{"formula": "3C-carborundum", "sg": "F-43m", "case": "vacancy–N defect pair (v_{Si}–N_{C}), 3C polytype, charge -1, spin 1, about C3v symmetry, nucleus: C with 3 Si at 1.82 to 1.83 Å, with the most spin, mean of 3 alike", "xc": "hybrid DFT (HSE06)", "smallest-magnitude principal component of the carbon-13 HFC tensor [MHz]": 44.0, "¹³C hyperfine tensor eigenvalue with the second-largest absolute value [MHz]": 44.7, "largest-magnitude principal value of the ¹³C hyperfine tensor [MHz]": 114, "core polarisation term of the ¹³C isotropic HFCC [MHz]": -26.5}